According to r2SCAN+rVV10, the zinc-blende ScN(110) surface in #216 (film thickness 10.3 Å) has a surface energy per unit area of 1.89 J m-2.
According to SevenNet-0 (machine-learned potential), the (100) surface of RuO2 in P42/mnm (11.2 Å film) has a surface energy per unit area of 1.40 J m-2.
At the r²SCAN level, the Si3C(11-20) surface in #160 (film thickness 4.9 Å) shows a surface energy per unit area of 1.20 J m-2.
According to r²SCAN, the Zr3Ru3VSi2(10-10) surface in #189 (film thickness 5.7 Å) (remark: doubtful: it includes the strain energy of another functional's geometry) has a surface energy per unit area of 2.72 J m-2.
According to GGA-PBEsol, the IrPtO4(100) surface in #113 (film thickness 9.1 Å) (remark: doubtful: it includes the strain energy of another functional's geometry) has a surface energy per unit area of 1.72 J m-2.
At the GGA-PBE level, the (11-20) surface of Ga3NPAs in P3m1 (7.5 Å film) shows a surface energy per unit area of 0.30 J m-2.
According to r²SCAN, the GaAlNP(11-20) surface in #156 (film thickness 3.5 Å) has a surface energy per unit area of 0.40 J m-2.
At the RPBE level, the Ag2Al3(001) surface in #12 (film thickness 15.0 Å) (remark: doubtful: it includes the strain energy of another functional's geometry) shows a surface energy per unit area of 0.91 J m-2.
According to GGA-PBE, the FePtGeSi(100) surface in #4 (film thickness 14.2 Å) (remark: doubtful) has a surface energy per unit area of 0.98 J m-2.
According to GGA-PBEsol, the TiTaCN(11-20) surface in #160 (film thickness 9.2 Å) has a surface energy per unit area of 3.21 J m-2.
According to GGA-PBEsol, the (100) surface of orthorhombic ZnGeN2 in Pna21 (8.3 Å film) (remark: doubtful: it includes the strain energy of another functional's geometry) has a surface energy per unit area of 1.70 J m-2.
According to SCAN, the tetragonal HfO2(100) surface (film thickness 9.0 Å) (remark: doubtful: it includes the strain energy of another functional's geometry) has a surface energy per unit area of 1.81 J m-2.
At the GGA-PBE level, the LaNiZn(10-10) surface in #189 (film thickness 18.9 Å) shows a surface energy per unit area of 1.13 J m-2.
At the LDA (VWN) level, the rock-salt InP(001) surface in #225 (film thickness 13.7 Å) (remark: doubtful: it includes the strain energy of another functional's geometry) shows a surface energy per unit area of 0.57 J m-2. Measurements on InP (F-43m) find a surface energy of 0.86 J/m² ((110) face, fracture surface energy).
According to SevenNet-0 (machine-learned potential), the KAgIn2Se2(11-20) surface in #164 (film thickness 6.1 Å) has a surface energy per unit area of 0.27 J m-2.
At the r2SCAN+rVV10 level, the NiSn(001) surface in #62 (film thickness 8.7 Å) shows a surface energy per unit area of 1.42 J m-2.
At the RPBE level, the Hf2PtCu(110) surface in #123 (film thickness 9.4 Å) (remark: doubtful: it includes the strain energy of another functional's geometry) shows a surface energy per unit area of 1.45 J m-2.
According to PET-OMat-S (machine-learned potential), the (110) surface of TiSnS4 in Imma (5.1 Å film) has a surface energy per unit area of 0.25 J m-2.
At the LDA level, the (110) surface of YScN2 in P4/mmm (11.7 Å film) (remark: doubtful: it includes the strain energy of another functional's geometry) shows a surface energy per unit area of 1.24 J m-2.
At the GGA-PBEsol level, the (100) surface of MoP2 in C2/m (7.4 Å film) shows a surface energy per unit area of 1.75 J m-2.
According to MACE-MPA-0 (machine-learned potential), the (100) surface of Ga2AlAs3 in Imm2 (6.1 Å film) has a surface energy per unit area of 0.61 J m-2.
According to PET-OMat-S (machine-learned potential), the ordered AlP0.2As0.8(11-20) surface in #160 (film thickness 6.0 Å) has a surface energy per unit area of 0.77 J m-2.
At the PW91 level, the (001) surface of CdSe in Fm-3m (14.3 Å film) (remark: doubtful: it includes the strain energy of another functional's geometry) shows a surface energy per unit area of 0.23 J m-2.
According to GGA-PBEsol, the Sb3N5(001) surface in #63 (film thickness 15.6 Å) has a surface energy per unit area of 1.69 J m-2.
According to GGA-PBE, the ScNb2VB4(010) surface in #38 (film thickness 6.6 Å) has a surface energy per unit area of 3.14 J m-2.
According to GGA-PBEsol, the ordered Hf0.5Ti0.5O2(100) surface in #31 (film thickness 5.8 Å) has a surface energy per unit area of 0.41 J m-2.
At the GGA-PBEsol level, the ZrWTe8(110) surface in #89 (film thickness 18.3 Å) shows a surface energy per unit area of 0.27 J m-2.
According to GGA-PBEsol, the η-AuSn4(001) surface in #68 (film thickness 13.3 Å) (remark: doubtful: it includes the strain energy of another functional's geometry) has a surface energy per unit area of 0.62 J m-2.
At the r2SCAN+rVV10+SOC level, the MnP-type PdSi(001) surface (film thickness 9.1 Å) (remark: doubtful: it includes the strain energy of another functional's geometry) shows a surface energy per unit area of 1.96 J m-2.
At the PET-MAD-S 1.6 (machine-learned potential) level, the Pb6S3Se2Te(100) surface in #12 (film thickness 6.4 Å) shows a surface energy per unit area of 0.50 J m-2.
At the r²SCAN level, the (100) surface of IrCoNiSi6 in I4mm (3.9 Å film) (remark: doubtful: it includes the strain energy of another functional's geometry) shows a surface energy per unit area of 1.54 J m-2.
According to PET-OMAD-S (machine-learned potential), the (11-20) surface of Re3N in P-6m2 (8.4 Å film) has a surface energy per unit area of 3.70 J m-2.